With r2SCAN on HSE06 geometries, we obtain for H_i-F_i in cubic In2O3 (charge +1, spin 1/2, about C1 symmetry, nucleus: H with 1 O at 0.98 Å, part of the defect, 7.64 Å from the atom with the most spin) (remark: the defect's images may have set the spin's place) an isotropic ¹H hyperfine coupling a of -0.06 MHz, an axial ¹H hyperfine coupling b (A∥ = a + 2b) of 0.40 MHz and a net spin on the atom (in its Voronoi cell) of 0.000 electrons. With LDA on PBEsol geometries, we obtain for randomly placed In atoms on Al sites in NiAl in Pm-3m (6.1 per 100 lattice sites, or 12% of the Al sites) a density of states at the Fermi level of 0.39 states/(eV atom). With rev-vdW-DF2//r2SCAN+rVV10, we obtain for Ti(OiPr)4 adsorbed on bare Cu2O(111) (molecular adsorption, coverage 0.81 nm⁻²) (remark: not checked against measurements) an adsorption energy (negative if bound) of -2.77 eV. With HSE06//r2SCAN+rVV10, we obtain for the removal of one surface atom as TiF4(g) on reconstructed hydroxylated tetragonal SrTiO3(001), SrO-terminated, with OH bridging two Sr and lattice OH, after adsorbing 6.6 HF per nm² (periodic surface cell, 1.21 nm² in area) (remark: not checked against measurements; a rebuilt layer, which a real surface needn't reach; an upper bound) a removal energy (at the easiest site found, with any ligands taken from the surface) of 5.54 eV. With r2SCAN+rVV10, we obtain for the reaction O-Sn(iPr)(NMe2)2* + NH3 → O-Sn(iPr)(NH2)(NMe2)* + HNMe2 (co-reactant's ligand exchange; following O-H* + Sn(iPr)(NMe2)3 → O-Sn(iPr)(NMe2)2* + HNMe2; the grafted Sn is bonded to one O of the surface) on α-cristobalite SiO2(101) slab with 4.9 single Si–OH groups per square nanometer of surface (simulation box cross-sectional area: 1.63 nm2) a computed gap of the thin slab with its surface states (before the step) of 4.07 eV and a computed gap of the thin slab with its surface states (after the step, with any gaseous product gone) of 3.68 eV. Calculations on the aqueous cleavage of the Si-O bond of Si(CH2Cl)(CH3)2-OSiH3 (a cluster model of a silylated oxide or low-k film) by water (3 further explicit waters, in pure water, associative path) with r2SCAN-D4/SMD//B3LYP-D4 (remark: this method missed its lab check; the change with temperature is unreliable) yield a log10 of the Eyring rate per bond in s⁻¹ (80 °C, in pure water) of -6.6 and a log10 of the Eyring rate per bond in s⁻¹ (160 °C, in pure water) of -4.5. Calculations on La on Hf's site next to a vacancy of O in HfZrO4 in Pc (an ordered alloy, in its lowest form at each charge) with DFT (r2SCAN) (remark: not checked against measurements) yield a lowest principal value of the elastic dipole (positive if it expands the crystal) (charge -1, Fermi level at the valence band top) of 9.8 eV, a middle principal value of the elastic dipole (positive if it expands the crystal) (charge -1, Fermi level at the valence band top) of 14.9 eV and a highest principal value of the elastic dipole (positive if it expands the crystal) (charge -1, Fermi level at the valence band top) of 17.5 eV. With RPBE, we obtain for H_i-Mg_B in hexagonal BN (at the experimental lattice parameters, q = +1, point group C1, nearly Cs) a bond length H-N (at the defect) of 1.021 Å and a distance H···N (to the nearest acceptor that the defect's H faces) of 2.195 Å. With PBEsol on r2SCAN geometries, we obtain for the point defect Na_W in trigonal W2C in P-31m (remark: not checked against measurements) a solution energy (against bulk Na and bulk W) of 2.07 eV. With DFT (PBEsol), we obtain for the band of the scissor of GeH2 bonded to two Ge (mixed with the scissor of GeH2 bonded to Ge; one mode per cell) at the reacting site after the step Ge2H6(g) → Ge2H5* + H* (at neighbouring atoms of two dimers in one row (bare Si and bare Ge)) on clean (2 × 1) Si(001) surface (computational cell 2.4 nm² in area) (remark: not checked against measurements; the product may have lower forms) an infrared intensity (per cell, field normal to the surface) of 36 km/mol. Calculations on the point defect W_Ge in diamond-cubic Ge in Fd-3m (total spin moment of 2 μB in the 0 charge state and 1 μB in the -1 charge state) with r2SCAN + one-dimensional multiphonon theory with HSE06 coupling (remark: the spin is unsure; one charge would lose its carrier to a band; other routes probably dominate; such values missed their lab check badly, and real capture can be far faster) yield a direct multiphonon capture cross-section at 300 K (electron capture at charge 0) of 3.2e-22 cm². With DFT (r2SCAN), we obtain for H_i-B_Ga in zinc-blende GaAs (charge +1, Cs symmetry, local vibrational mode: the 5th highest of 6, shared by the defect's B and H) (remark: the structure may be metastable in r2SCAN) a share of the mode's kinetic energy (on the defect's B) of 0.63, a share of the mode's kinetic energy (on the defect's H) of 0.30, a share of the mode's kinetic energy (on an As 2.15 Å from the defect's B) of 0.05 and an angle of the motion from a ⟨111⟩ direction (for the defect's B) of 16 degrees. Calculations on the gas-phase ligand exchange HfI4 + Al(C2H5)3 → Hf(C2H5)I3 + Al(C2H5)2I with PBE0-D3(BJ) on a saddle from the learned potential OrbMol-v2 (remark: not checked against measurements; DFT didn't confirm this saddle) yield a transition-state electronic energy relative to the separated reactants (singlet path, step 2 of 2) of -59.1 kJ/mol. Calculations on C-doped InP (F-43m, 3.1×10²⁰ cm⁻³, 1.56% of In sites substituted) (neutral dopants repeated periodically, r2SCAN-rVV10 lattice constants of the undoped host, site symmetry 3m, SOC neglected) with DFT (r2SCAN) (remark: not checked against measurements; another form is close in energy, and other methods may prefer it; one dopant per cell can't show mixed charge states) yield a number of free carriers per dopant in the host's bands of 0.00. With r2SCAN on r2SCAN+rVV10 geometries, we obtain for a surface Cu atom (bonded to 9 Cu, and to 2 C and Co of the adsorbate; 0.2 Å above the adsorbate-free surface's top heavy atom) beside intact adsorbed dicobalt hexacarbonyl tert-butylacetylene on adsorbate-free Cu (111) facet (adsorbed at a surface density of 0.67 × 10¹⁴ per cm²) (remark: partly dissociated, with a bond stretched by over 18%) a Bader charge of Cu (ground state) of 0.16 e and a Bader charge of Cu (with the core hole, counting its charge) of 0.65 e. With harmonic transition-state theory on RPBE//rev-vdW-DF2, we obtain for the reaction Al(CH3CH(CH2)CH3)3* → Al(CH3CH(CH2)CH3)2* + CH3CH(CH2)CH3* on Al-terminated RuAl(100) precovered with 1.9 acac per nm² (1.61 nm² cell, acac: acetylacetonate) (remark: the barrier may be too high, as the path starts above the reactants' lowest state; any barrier to entering the layer is left out; only an estimate, as no saddle converged; may be too fast, as any rise to the separated fragments isn't counted) a log10 of the reaction probability per collision from the gas (300 °C, if the layer doesn't block it) of -32.4. Calculations on Fd-3m diamond containing 1.4×10²¹ cm⁻³ of substitutional As (0.781% of all C sites) (periodic dopants in charge state q = 0, undoped lattice parameters from r2SCAN, w/o SOC) with LAK on r2SCAN geometries (remark: not checked against measurements) yield a shift of the valence band edge on doping (aligned at the host's cores) of -0.004 eV, a spectral weight kept by the valence band edge of 99 %, a share of the valence band edge on As of 1.1 %, a shift of the conduction band edge on doping (aligned at the host's cores) of -0.140 eV, a spectral weight kept by the conduction band edge of 97 % and a share of the conduction band edge on As of 6.3 %. With DFT (PBEsol), we obtain for Ba-doped rock-salt MgO (4 Ba replacing Mg in 16 formula units) (monodomain at 0 K and constant strain, one unstressed quasi-random configuration, SG P1, pseudocubic lattice parameters a ≤ b ≤ c) (remark: not checked against measurements; the rock-salt cell is probably only metastable; the rock-salt cell is partly reconstructed; r2SCAN+rVV10 misses the rise in permittivity seen in real (Be,Mg)O films) a permittivity between fields of ±1 MV/cm (along c) of 18.2, a polarization induced by 1 MV/cm (along c, in the stiffer sense) of 1.38 μC/cm², an energy density stored at 1 MV/cm (along c, in the stiffer sense) of 0.68 J/cm³, a polarization induced by 1 MV/cm (along c, in the softer sense) of 1.66 μC/cm² and an energy density stored at 1 MV/cm (along c, in the softer sense) of 0.87 J/cm³. Calculations on outward C diffusion at ScSi(010) (Sc-terminated) (b > a > c, C at 1.7 atoms nm⁻², initial state the most stable site ≤ 2.15 Å deep, final state the most stable surface site) with r2SCAN+rVV10 + harmonic transition-state theory on rescaled rev-vdW-DF2 geometries and vibrations (remark: not checked against measurements; a host atom moved far off its site; run without spin, though it may be magnetic) yield a log10 of the rate constant in s⁻¹ (200 °C) of -1.8, a log10 of the rate constant in s⁻¹ (300 °C) of 0.7 and a log10 of the rate constant in s⁻¹ (400 °C) of 2.5. Calculations on a free-standing 1.06 nm thick (110) film of AuAl2 in Fm-3m (5 atomic layers, 300 K, current along [1-10]) with DFT (r2SCAN) (remark: not checked against measurements) yield a ballistic conductance per width of 9.31 G₀/nm, a ballistic conductance per cross-sectional area of 0.680 ×10¹⁵ S/m², a ratio to the bulk's ballistic conductance per area of 0.954 and a ratio to the bulk's conductivity (at the same constant relaxation time) of 0.745. With r2SCAN-D4//ωB97X-D3(BJ), we obtain for the product complex (PC) for the ligand exchange Ta(CH3)2F3(g) + Al(CH3)3(g) → Ta(CH3)3F2(g) + Al(CH3)2F(g) (spin-zero state) (remark: not checked against measurements) an enthalpy at 298 K relative to the separated reactants of -114.6 kJ/mol. With HISS, we obtain for a near-interface V_N–F defect in the Al2SiO5/GaN(0001) stack (0.8 Å into the GaN from its (000-1) nitrogen-face interface with Al2SiO5 (interface 2)) (remark: one site in one model; includes a wider rearrangement of the stack; not checked against measurements) a passivation reaction energy (negative if exothermic) exchanging atoms with F2 molecules (Fermi level at mid-gap of GaN) of -4.88 eV and a passivation reaction energy (negative if exothermic) from HF, releasing 1/2 H2 (Fermi level at mid-gap of GaN) of -1.84 eV. Calculations on heavily nitrogen-doped ZnTe (F-43m, 1.1×10²¹ dopant atoms/cm³ on 6.25% of the tellurium sites) (periodic doping, neutral charge state, lattice vectors held at pristine r2SCAN+rVV10 values, SOC off) with TASK on r2SCAN geometries (remark: not checked against measurements) yield a shift of the valence band edge on doping (aligned at the host's cores) of -0.029 eV, a spectral weight kept by the valence band edge of 89 %, a share of the valence band edge on N of 2.7 %, a shift of the conduction band edge on doping (aligned at the host's cores) of -0.659 eV, a spectral weight kept by the conduction band edge of 71 % and a share of the conduction band edge on N of 7.0 %. With hybrid DFT (HSE06), we obtain for the point defect Cr_Al in wurtzite AlN in P63mc (charge +2, spin 1/2, about Cs symmetry, nucleus: N with 1 Cr at 1.80 Å and 3 Al at 1.97 to 1.99 Å, 1.8 Å from the atom with the most spin, mean of 2 alike) a principal ¹⁴N hyperfine value (smallest in size) of 0.58 MHz, a principal ¹⁴N hyperfine value (middle in size) of -6.82 MHz, a principal ¹⁴N hyperfine value (largest in size) of -7.71 MHz and a core-polarization part of the isotropic ¹⁴N hyperfine coupling of 1.64 MHz. With LAK on r2SCAN geometries, we obtain for an O atom (bonded to 3 In; 3.71 Å from the defect) at an O vacancy holding one H (charge -1; as H on metal; the missing O was bonded to 3 In; nearest metals In at 1.7 Å, In at 1.9 Å, In at 2.3 Å, Zn at 3.0 Å and In at 3.8 Å) in amorphous In-Zn mixed oxide with a molar In-to-Zn ratio of 5:1 (remark: such values missed their lab check; a learned potential made the glass; it may ionize in a larger cell; metals trap two of the electrons, and in HSE06 such forms are almost never as stable as charge +1) a quadrupole coupling C_Q of ¹⁷O of 4.73 MHz. Calculations on a Zn atom (bonded to 4 O; 3.74 Å from the defect) at an O vacancy holding one H (charge +1; as H on metal; the missing O was bonded to 3 In and 1 Zn; nearest metals In at 2.1 Å, Zn at 2.4 Å, In at 2.6 Å, In at 2.7 Å and In at 3.0 Å) in amorphous In-Zn mixed oxide with a molar In-to-Zn ratio of 2:1 with DFT (r2SCAN) (remark: such values missed their lab check; a learned potential made the glass; includes a lasting rearrangement of the glass) yield a quadrupole coupling C_Q of ⁶⁷Zn of 23.9 MHz and a field-gradient asymmetry η of 0.59. With r2SCAN on HSE06 geometries, we obtain for the point defect Sb_C in diamond (C) (charge 0, spin 1/2, about C3v symmetry, nucleus: C with 4 C at 1.53 to 1.57 Å, 2.97 Å from the atom with the most spin, mean of 3 alike) (remark: the cell is far too small for this state) a net spin on the atom (in its Voronoi cell) of 0.012 electrons. With HSE06-D3(BJ)//r2SCAN+rVV10, we obtain for the reaction Al(NH2)3* → Al vacancy + Al(NH2)3(g) at a top Al atom (originally bonded to 3 O and 3 F) on fluorinated α-Al2O3(0001) with 15.3×10¹⁴ F/cm² (periodic surface cell, 1.37 nm² in area) (remark: not checked against measurements) a desorption energy of the etch product of 5.16 eV. Calculations on [Zr(C5HF6O2)(OH)3(H2O)] in aqueous solution (distorted octahedral, singlet, ligand bound by 2 carbonyl O; ligand, in any protonation state: hexafluoroacetylacetonate) with ωB97M-V/SMD//B3LYP-D4 with no outer waters yield an intrinsic atomic orbital charge on Zr of 1.71 e, an intrinsic atomic orbital charge on the hexafluoroacetylacetonate ligand of -0.54 e, an intrinsic atomic orbital charge on the water ligand of 0.17 e, a mean intrinsic atomic orbital charge per hydroxide ligand of -0.45 e and an intrinsic atomic orbital charge on the most positive H of 0.440 e. With r2SCAN + T-matrix and Boltzmann transport, we obtain for the point defect O_Sb in zinc-blende GaSb (charge state -1, off-center O, free-carrier scattering neglected, defect concentration 1×10²⁰ cm⁻³) (remark: this method missed its lab check on dopants that give free carriers; the defect's scattering is probably a little low) a lattice thermal conductivity at 200 K of 15.7 W/(m K), a lattice thermal conductivity at 400 K of 10.2 W/(m K) and a lattice thermal conductivity at 600 K of 7.69 W/(m K). Calculations on the gas-phase dissociation NbCl4(OtBu)⁻ → NbCl3(OtBu) + Cl⁻ with ωB97M-V//ωB97X-D3(BJ) (remark: not checked against measurements) yield a dissociation energy at 0 K of 2.40 eV. Calculations on dissolved Ta in cubic Mo3Al in Pm-3n (chemical potentials bounded by the elemental phases or spontaneous vacancy formation, competing compounds not considered) with PBEsol on r2SCAN geometries (remark: the same calculation in r2SCAN missed its lab check; this route is in doubt) yield an equilibrium activation energy of diffusion by Mo vacancies, from its most stable site (Mo-rich) of 6.88 eV and an equilibrium activation energy of diffusion by Mo vacancies, from its most stable site (Al-rich) of 6.56 eV.